DFT results

When demicheleite-(Br) (BiSBr) (Pnma) is calculated with optB86b-vdW, the density is 6.51 g cm⁻³ and the energy relative to competing phases is -34 meV atom⁻¹. Measurements on it find a density of 6.83 g/cm³ (298 K, X-ray). When cubic KBaSb (F4̄3m, #216) is calculated with HSE06, the theoretical minimum direct band gap is 1.95 eV. When orthorhombic KInCl₂ (Cmcm, #63) is calculated with r2SCAN+rVV10, the volume is 29.3 A^3/atom. We ran r2SCAN+rVV10 on tetragonal ordered Cd₀.₅Zn₀.₅Te (P4̄m2, #115) and found that its volume is 31.2 A^3/atom. When Ce5Sm2O13 (R3m) is calculated with r²SCAN, the hydrostatic piezoelectric charge coefficient is 1.2 pC/N, the minimum principal converse piezoelectric coefficient d with the field along the polar axis is -1.3 pC/N, the maximum shear piezoelectric coefficient is 7.8 pC/N and the largest squared coupling factor of the thickness-shear mode is 1.4 %. When cubic LiAuBi (F4̄3m, #216) is calculated with r2SCAN, from the optical spectrum, the Drude plasma frequency is 5.78 eV. We ran PBEsol, harmonic on cubic Rb₂PdF₆ (Fm3̄m, #225) and found that its PBEsol frequency of the lowest zone-center optical mode (imaginary given as negative) is 56 cm⁻¹, its highest zone-centre vibrational frequency in PBEsol neglecting LO–TO splitting is 592 cm⁻¹, its lowest phonon frequency at cell-doubling q-points (PBEsol, negative if imaginary) is 34 cm⁻¹, its PBEsol frequency of the most unstable phonon mode (negative, or 0 if no mode is unstable) is 0 cm⁻¹, its maximum lattice vibrational frequency at the PBEsol level is 620 cm⁻¹ and its average phonon frequency (PBEsol) is 236 cm⁻¹. We ran r2SCAN+rVV10 on trigonal InTeI (P3m1, #156) and found that its density is 5.16 g cm⁻³, its energy relative to competing phases is 23 meV atom⁻¹ and its crystal binding energy relative to isolated atoms is 2.71 eV atom⁻¹. In experiments on InTeI (monoclinic, P21/c), the density is 5.07 g/cm³ (experimental density, not X-ray). When SnNbO3F (Cc) is calculated with r2SCAN+rVV10, the total magnetic moment per atom is 0.00 Bohr magnetons per atom. When hexagonal TiBe₅ (P6/mmm, #191) is calculated with r²SCAN, the density is 2.74 g cm⁻³, the energy relative to competing phases is 6 meV atom⁻¹, the crystal binding energy relative to isolated atoms is 4.16 eV atom⁻¹ and the density of states at the Fermi energy is 0.32 per eV per atom. When cubic Hg₃SnF₆ (Pa3̄, #205) is calculated with r²SCAN, the heat of formation is -1.87 eV atom⁻¹. When tetragonal RaIF (P4/nmm, #129) is calculated with r2SCAN, of the electrons alone, at long wavelengths, the refractive index anisotropy (Δn) is 0.022 and the refraction index is 1.861.